* the gas-phase dissociation WF5(OiPr) → WF5 + OiPr: r2SCAN-D4//ωB97X-D3(BJ) (remark: not checked against measurements) bond dissociation energy at 0 K 4.22 eV